Computed values

Sr3Ca3Ga4P8 (C2); SCAN+rVV10 (remark: doubtful: it includes the strain energy of another functional's geometry); energy relative to the composition-weighted average of Sr₃Ga₂P₄ and Ca₃Ga₂P₄ in their C2/c forms 8.218 meV/atom